Calculated properties

We ran PET-MAD-S 1.6 (machine-learned potential) on Ta₂TiVC₄ (space group C2/m) (+2% uniaxial strain along [010]) and found that its mean atomic volume is 10.4 A^3/atom.